{"formula": "tetragonal BaHfZn2 intermetallic", "sg": "P4/mmm, No. 123", "xc": "r²SCAN", "near-Fermi-level density of states (DOS, window half-width ≈ 0.2 eV) [states/eV per atom]": 0.531, "average Fermi velocity [10⁵ m/s]": 4.745, "Hill shear modulus [GPa]": 31.25, "aggregate Young's modulus Y (VRH) [GPa]": 79.11, "elastic constant C11 [GPa]": 76.54, "elastic constant C12 [GPa]": 44.66}
{"formula": "zinc blende tin carbide", "sg": "F-43m, No. 216", "case": "ε_[110] = +1.6%, uniaxial", "xc": "PBEsol", "mass density [g/cm³]": 6.746, "mean nearest-neighbour (NN) spacing [Å]": 2.182, "minimum first-shell distance around C [Å]": 2.182, "distance from C to its farthest first-shell neighbor [Å]": 2.191, "mean ε_trans [%]": -0.304}
{"formula": "monoclinic Ni4SiGe3", "sg": "Pm, No. 6", "xc": "PBE", "near-Fermi-level density of states (DOS, window half-width ≈ 0.2 eV) [states/eV per atom]": 0.299}
{"formula": "Al2Se3", "sg": "R3", "case": "+1.5% biaxial strain in the (0001) plane", "xc": "GLLB-SC", "effective mass of electrons [m_0]": 0.22}